Calculated properties

crystal	symmetry	case	theory	remark	result
TaSe3	P21/m	Y substituting for Ta (site 2 of 2), 1 in 8	r²SCAN	doubtful: it includes the strain energy of another functional's geometry	energy of substitution -1.33 eV
IrO2	P42/mnm	(100) surface, 9.0 Å film	LDA	-	WF 6.61 eV
Ti2ZnO	P2_1/m, #11	neutral Ti self-interstitial, 32-atom cell, chemical potentials of the pure elements	HSE06	doubtful: it includes the strain energy of another functional's geometry	formation enthalpy 1.88 eV
YRhPtSi2	I-4m2	-	HSEsol	-	DOS near EF (about ±0.4 eV) 0.393 states/eV per atom
MgCoB	P4/nmm, #129	-	MACE-MPA-0 (machine-learned potential)	-	C44 63.48 GPa; Poisson's ratio (Hill) 0.194; longitudinal sound velocity vl (polycrystalline) 6.233 km/s; S-wave velocity of the polycrystalline material 3.841 km/s; Debye temperature ΘD from the average sound velocity 558.9 K
Ba2PtInO6	Fm-3m, #225	neutral B in an interstitial position, supercell size: 30 atoms	LDA	-	DOS near EF (about ±0.4 eV) 0.154 states/eV per atom
Ga8Te3Se5	Cm	sheet, 2 layers	r2SCAN-L	doubtful	E_vac − E_VBM 5.55 eV
GaAlTe3	Cc, #9	-	r²SCAN	-	ΔHf -0.47 eV atom⁻¹